First-principles data

We ran ωB97M-V//ωB97X-D3(BJ) on the gas-phase electron-impact dissociative ionization ZnBr2 + e⁻ → Br⁺ + ZnBr + 2e⁻ (remark: not checked against measurements) and found that its thermodynamic threshold energy at 0 K is 15.48 eV.
We ran r²SCAN on monoclinic P21/c HfO2 with 9.38% cation-site Cd doping and 4.69% of O sites vacant for charge compensation (stress-free, one quasi-random Hf29Cd3O61 cell) (remark: not checked against measurements) and found that its shortest lattice parameter of the pseudocubic cell is 5.138 Å, its intermediate pseudocubic lattice parameter is 5.178 Å and its largest pseudocubic lattice parameter is 5.313 Å.
We ran PBEsol on MgO (Fm-3m) (in shear on (111) along [1-10], other stresses relaxed) (remark: past the first instability in r2SCAN) and found that its true (Cauchy) shear stress when sheared by 17.5% is 15.8 GPa, its true (Cauchy) shear stress when sheared by 21% is 17.1 GPa, its true (Cauchy) shear stress when sheared by 24.5% is 17.8 GPa, its true (Cauchy) shear stress when sheared by 28% is 17.9 GPa and its true (Cauchy) shear stress when sheared by 31.5% is 17.4 GPa.
We ran HSE06-D3(BJ)//r2SCAN+rVV10 with a ωB97M-V cluster correction on the etch step (*Si)2(*SiH)SiCl + H2O(g) → (*Si)2SiCl(OH) + *SiH2 (H2O breaking the Si-Si dimer bond) on (100) silicon with a 2×1 dimer reconstruction and every dimer atom singly H-terminated (1.18 nm² cell) (remark: r2SCAN+rVV10 missed its lab check on barriers) and found that its activation energy from the adsorbed state is 1.37 eV, its saddle-point energy relative to the separated-reactant asymptote is 1.15 eV, its backward activation energy E_a,b is 2.14 eV and its ΔE‡_overall (maximum of E_j − E_i with state j after state i) is 1.37 eV.
We ran transition-state theory with Eckart tunneling on ωB97M-V//ωB97X-D3(BJ) on the gas-phase protolysis MoO2Br2 + N2H4 → MoO2(NH2NH)Br + HBr (remark: this method missed its lab check on rates) and found that its log10 of the per-collision reaction probability at 100 °C in the high-pressure limit is -7.0, its log10 of the per-collision reaction probability at 200 °C in the high-pressure limit is -6.8, its log10 of the per-collision reaction probability at 300 °C in the high-pressure limit is -6.7 and its log10 of the per-collision reaction probability at 400 °C in the high-pressure limit is -6.6.
We ran r2SCAN on r2SCAN+rVV10 geometries on 2H-MoSe2:V (P63/mmc, 12.5% Mo-site substitution, [V] = 2.0×10²¹ cm⁻³) (bulk layered crystal, periodic array of neutral dopants, at the undoped r2SCAN+rVV10 lattice, no spin-orbit coupling) (remark: not checked against measurements) and found that its dopant-induced shift ΔE of the lowest-lying sublevel of the minority-spin valence-band edge is -0.581 eV, its minority-spin spectral weight of the lowest level of the split valence band edge is 14 %, its energy of the second-lowest minority-spin VBM-derived level relative to the undoped VBM is 0.293 eV and its spectral weight of the second-lowest VBM-derived level (minority spin) is 85 %.
When anatase TiO2(001) with 4.7 terminal OH nm⁻², after Cl substitution of 0.8 OH nm⁻² (1.28 nm² cell) is calculated with r2SCAN+rVV10 (remark: a rebuilt layer, which a real surface needn't reach), the number of broken back bonds per cell is 1.
We ran r²SCAN on C on O's site next to interstitial F in α-quartz SiO2 (P3221) (charge +1, C1 symmetry, local vibrational mode: the highest of 2, mainly a stretch of F-C) (remark: its lab check passed, but had no case like this) and found that its harmonic frequency is 1346 cm^-1 and its harmonic frequency with ¹³C substituted for ¹²C at the defect C atom is 1315 cm^-1.
We ran optB88-vdW//rev-vdW-DF2 on the dissociation of adsorbed CH2OH into adsorbed CHOH and adsorbed H on the Si-terminated (021) surface of C49-TiSi2 (indexed with a < c < b) (remark: the same calculation in rev-vdW-DF2 missed its lab check) and found that its reaction barrier measured from the adsorbed reactant is 1.07 eV.
When the 180° domain wall parallel to (11-20) in CdS (wurtzite, P6_3mc) (the armchair inversion boundary, at +3% biaxial strain across the polar axis) is calculated with HSE06 on r2SCAN+rVV10 geometries (remark: not checked against measurements), the domain wall energy is 85.7 mJ/m² and the activation energy per unit area for moving the entire domain wall one step is 71.8 mJ/m².
We ran r2SCAN+rVV10 on one CH4 molecule in PSG with a 1:8 P:Si atomic ratio (modeled as Si32P4O74) (at one cell's bottleneck, in a ring of 9 Si, 1 P and 10 O atoms, centred 2.23 Å from the nearest atom of the undisturbed glass, closest contact H to O 2.01 Å) (remark: not checked against measurements; the glass is a bond-switching model) and found that its overall permeation barrier along the optimal minimum-energy path (MEP) through the glass, referenced to the isolated gas species is 1.20 eV, its migration barrier from the lowest-energy site to the highest saddle point on the most favorable path through the glass is 1.32 eV and its zero-point energy (ZPE) correction to the energy barrier for permeation is 0.15 eV.
When the aqueous cleavage of the Si-Si bond of Si(BH3⁻)(SiH3)(OH)-SiH3 (a cluster model of silicon with boron) by HF (3 further explicit waters, etchant at 1 mol/L, direct path with no adduct) is calculated with PBE0-D3(BJ)/SMD//B3LYP-D4 (remark: this method missed its lab check; in ωB97M-V/SMD it lies below a neighboring minimum, so is no barrier from that side), the ΔG‡ of TS2 (2 H transfers) measured from the separated reactants at 25 °C is 58.2 kJ/mol.
When one Nb atom on free-standing monolayer h-BN with a single N vacancy (where it lands from below) is calculated with r2SCAN+rVV10, the Nb Bader charge is 0.60 e, the Hirshfeld magnetic moment of Nb is 1.51 μB, the total magnetic moment is 2 μB and the r_min(Nb–B) is 2.19 Å.
We ran HSE06 on K on C's site in 3C-SiC (F-43m) and found that its nearest-neighbor K-Si distance (charge state +1) is 2.64 Å, its off-center displacement of K (charge state +1) is 0.02 Å, its nearest-neighbor K-Si distance (charge state 0) is 2.67 Å and its off-center displacement of K (charge state 0) is 0.04 Å.
When atomic N adsorbed on fluorinated monoclinic HfO2(-111), with 18.3 F per nm² (coverage 0.76 per nm²) is calculated with r2SCAN+rVV10 (remark: the surface is metastable, as it has a lower form; a bond of the surface opens), the min. d(N–Hf), adsorbate N to surface Hf is 2.16 Å and the min. d(N–O), adsorbate N to surface O is 1.35 Å.
When an O interstitial in ordered Hf0.5Zr0.5O2 (Pc) (polar orthorhombic phase, Hf and Zr in alternate (001) planes, charge +1, spin 1/2, about C1 symmetry, nucleus: Hf with 7 O at 2.04 to 2.22 Å, 2.14 Å from the atom with the most spin) is calculated with PBEsol on HSE06 geometries (remark: this charge is never the stable one), the net unpaired spin inside the atomic Voronoi polyhedron is -0.002 electrons.
We ran HSE06 on r2SCAN geometries on an O atom (bonded to 1 In and 3 Zn; 2.71 Å from the defect) at an O vacancy holding one H (charge +1; as H on metal; the missing O was bonded to 2 Ga and 1 Zn; nearest metals Zn at 2.2 Å, Ga at 2.2 Å, Ga at 2.4 Å, Zn at 2.8 Å and Ga at 3.2 Å) in a-InGaZnO4 (remark: such values missed their lab check; a learned potential made the glass) and found that its ¹⁷O quadrupolar coupling constant C_Q is -2.96 MHz.
When V_O near the Si4O5N2/Si(001) interface (4.7 Å into the amorphous Si4O5N2 from interface 1, total charge +1, reaction: among the atoms of Si-H-Si, a step that breaks Si-H and forms N-H) is calculated with r²SCAN (remark: one path at one site in one model; the products have a lower arrangement; not checked against measurements), the reaction energy ΔE_r (E_FS − E_IS) is 1.86 eV.
We ran PBE0-D3(BJ) on the gas-phase reaction Ti(CH3)2Cp2 → TiCp2 + C2H6 (remark: not checked against measurements) and found that its enthalpy of reaction at 298 K is -1.1 kJ/mol and its entropy of reaction at 298 K and 1 bar is 176 J/(mol K).
We ran rev-vdW-DF2 on a parallel bilayer of GaS on H-MoTe2 sliding from AbA BccB to AbA CaaC stacking (sites lettered from the bottom, anions in capitals, strained to a common lattice) (remark: not checked against measurements; sensitive to the choice of valence shells) and found that its interlayer binding energy (in AbA BccB stacking) is 18.93 meV/Å², its sliding barrier (out of AbA BccB stacking) is 22.09 meV per unit cell, its sliding barrier per area (out of AbA BccB stacking) is 2.011 meV/Å², its sliding barrier (out of AbA CaaC stacking) is 9.20 meV per unit cell and its peak interlayer shear stress (out of AbA BccB stacking) is 449 MPa.
When the gas-phase dissociative ionization e⁻ + As(OEt)2 → As(OEt)⁺ + OEt + 2 e⁻ is calculated with ωB97M-V//ωB97X-D3(BJ) (remark: not checked against measurements; a structure keeps a stray imaginary mode), the thermodynamic threshold energy at 0 K is 10.76 eV.
When a vacancy of Al next to a vacancy of N in wurtzite AlN (P63mc) (charge -1, spin 1/2, about Cs symmetry, nucleus: Al with 4 N at 1.88 to 1.90 Å, 3.02 Å from the atom with the most spin, mean of 2 alike) is calculated with r2SCAN on HSE06 geometries, the quadrupole coupling constant C_Q(²⁷Al) is -2.17 MHz and the net unpaired spin inside the atomic Voronoi polyhedron is 0.003 electrons.
When a layer of Cl adatoms on Si-terminated PtSi (011) (axes b < a < c) (1.58 nm² cell) is calculated with optB88-vdW//rev-vdW-DF2 (remark: not checked against measurements; the surface itself rearranges), the average formation energy per adsorbate at a coverage of 10.1 nm⁻², relative to gas-phase Cl2 is -1.77 eV.
We ran scalar-relativistic ωB97M-V on a single gas-phase pair of neutral In and Ba atoms (lowest electronic state found, relative to the separate atoms) (remark: not checked against measurements) and found that its interatomic potential at 0.35 Å is 9810.2 eV, its interatomic potential at 0.4 Å is 6864.7 eV, its interatomic potential at 0.45 Å is 4938.0 eV, its interatomic potential at 0.5 Å is 3639.3 eV, its interatomic potential at 0.6 Å is 2029.6 eV and its interatomic potential at 0.7 Å is 1200.0 eV.
We ran DD-RSH-CAM on a substitutional K impurity at the In site in In1 P1 (remark: a charge may not be stable; not converged with the cell's size) and found that its (-/0) acceptor level above the valence band is 0.80 eV, its (-/0) acceptor level below the conduction band is 0.65 eV, its (2-/-) double acceptor level above the valence band is 1.00 eV and its (2-/-) double acceptor level below the conduction band is 0.45 eV.
When intact adsorbed CO on clean NiAl(110) (coverage 1.08 per nm²) is calculated with r2SCAN on r2SCAN+rVV10 geometries, the WF after adsorption is 4.92 eV.
When the reaction La* + 3 HCl(g) + PEt3(g) → La vacancy holding 3 H + LaCl3(PEt3)(g) at a top La atom (originally bonded to 6 O) on pristine hexagonal La2O3(0001) (1.20 nm² cell) is calculated with ωB97M-V//r2SCAN+rVV10 (remark: not checked against measurements), the energy of the overall reaction per atom removed is -2.26 eV.
When the reaction MoO2F2(g) + 1/2 chd(g) → Mo(s) + 1/3 C6H6(g) + CO2(g) + 2 HF(g) (chd: 1,3-cyclohexadiene) is calculated with ωB97M-V with measured sublimation enthalpies (remark: this method missed its lab check), the enthalpy change of the reaction at 298 K is -0.45 eV.
When the removal of one surface atom as SnCl4(g) on hydroxylated rutile SnO2(110), with 4.7 terminal OH and 4.7 bridging OH per nm², after adsorbing 6.2 HCl per nm² (1.29 nm² cell) is calculated with rev-vdW-DF2//r2SCAN+rVV10 (remark: not checked against measurements; an upper bound; sensitive to the slab's thickness), the removal energy of the most easily removed site found, with surface species providing any ligands is 4.57 eV.
When a substitutional Sb impurity at the Al site in Al7 B1 N8 (Cm) (an ordered alloy, on the 4b site with 4 N neighbours at a mean 1.90 Å, with the pure elements as reservoirs) is calculated with HSE06 (remark: not checked against measurements), the E_form at the VBM (q = -3) is 20.30 eV.
When the aqueous cleavage of the Si-Si bond of Si(OH)3-SiH3 (a cluster model of silicon) by water (4 further explicit waters, in pure water, associative path) is calculated with LC-ωPBE-D3(BJ)/SMD//B3LYP-D4 (remark: this method missed its lab check; in ωB97M-V/SMD it lies below a neighboring minimum, so is no barrier from that side), the ΔG of TS1 for Si-O bond formation at 25 °C with respect to the separate reactants is 58.1 kJ/mol.
When the intermediate in the aqueous cleavage of the Si-O bond of Si(OSiH3)2(CH3)-OSiH3 (a cluster model of a low-k organosilicate) by F⁻ with NH4⁺ (3 further explicit waters, etchant at 1 mol/L, its parts already together, associative path; at this point: adduct) is calculated with ωB97M-V/SMD//B3LYP-D4, the Si-O Wiberg bond order (bond to the leaving group) is 0.65, the intrinsic atomic orbital (IAO) charge on the Si center is 1.78 e, the IAO atomic charge on the departing O atom is -0.99 e and the Si-F Wiberg bond order (new bond) is 0.38.